Simulation summary

WC predicts that hexagonal KIBr2 (P63/mmc) has a computed lowest direct band-gap energy E_dir of 1.682 eV.

PET-OMat-S (machine-learned potential) gives Hf4PbC2As (P-6m2) a C44 of 97.06 GPa, a νH of 0.252, a polycrystalline longitudinal elastic wave velocity vl of 4.544 km/s, a transverse elastic wave velocity in the polycrystal of 2.616 km/s and a Debye temperature ΘD from the average sound velocity of 336.0 K.

r2SCAN+D4 gives AgBC4P4 (P-43m) (remark: doubtful) a directionally averaged hole effective mass (harmonic mean) of 1.333 m0.

PBEsol predicts that orthorhombic La3CeCu2O8 (Amm2) (at 4 GPa) has a net magnetization of 0.00 μB per atom.

HISS gives Sc3Ni2Cu (P-3m1) a mean density of states in a window of roughly ±0.4 eV centred on EF of 0.505 states/eV per atom.

rVV10 predicts that triclinic C6H6I2N2O (P-1) has an E_f of -0.28 eV per atom.

B3LYP predicts that CdMg3S2Te2 (R3m) has a computed band gap of 2.00 eV.

r²SCAN predicts that tetragonal Cd5OTe4 (I-4m2) (uniaxial [001] strain of -2.4%) has an effective mass of electrons of 0.08 m0.